| formula | space group | case | theory | result |
|---|---|---|---|---|
| Sn3Si2GeN8 | Cm | at 10 GPa | DFT-r2SCAN | longest distance from Ge to its first shell of neighbours 2.104 Å; change in volume -3.962 % |
| monoclinic Ge₄SiC₅ | Cm | under uniaxial strain of +0.5% in the [010] direction | DFT-r2SCAN | longest distance from Ge to its first shell of neighbours 2.023 Å; mean transverse strain -0.107 % |
| Pb3Ge5Se2Te6 | Cm | +0.5% uniaxial strain along [100] | DFT-r2SCAN | longest distance from Ge to its first shell of neighbours 3.498 Å |
| orthorhombic SnIn₂GeP₄ | Fmm2 | +3% isotropic strain within the (001) plane | DFT-r2SCAN | longest distance from Ge to its first shell of neighbours 2.377 Å; strain normal to the (001) plane -4.574 % |
| orthorhombic LaPtAlGe | Cmcm | under uniaxial strain of -2% in the [010] direction | DFT-r2SCAN | longest distance from Ge to its first shell of neighbours 2.565 Å; mean transverse strain 0.802 % |
| Y2CuGe6 | Amm2 | -1% uniaxial strain along [010] | DFT-r2SCAN | longest distance from Ge to its first shell of neighbours 2.502 Å; mean transverse strain 0.241 % |
| Hg3GeO4 | P1 | -0.75% biaxial strain in the (100) plane | r2SCAN+D3(BJ) | longest distance from Ge to its first shell of neighbours 1.780 Å; strain normal to the (100) plane 0.673 % |
| orthorhombic Ge₂N₂O | Cmc2₁ | under uniaxial strain of -2% in the [010] direction | DFT-PBEsol | longest distance from Ge to its first shell of neighbours 1.832 Å; mean transverse strain 0.253 % |
| triclinic Sc₂Al₃SiGe | P1̄ | +4.5% isotropic strain within the (001) plane | DFT-r2SCAN | longest distance from Ge to its first shell of neighbours 3.031 Å; strain normal to the (001) plane -2.139 % |
| monoclinic Si₂GeSn | P2/m | +1% isotropic strain within the (010) plane | DFT-r2SCAN | longest distance from Ge to its first shell of neighbours 2.571 Å; strain normal to the (010) plane -0.579 % |
| monoclinic Ge₅Si₇C₄ | Pm | under uniaxial strain of +1% in the [001] direction | DFT-r2SCAN | longest distance from Ge to its first shell of neighbours 2.399 Å; mean transverse strain -0.236 % |
| triclinic Tl₂GeSe₃ | P1̄ | - | DFT-r2SCAN | longest distance from Ge to its first shell of neighbours 2.419 Å |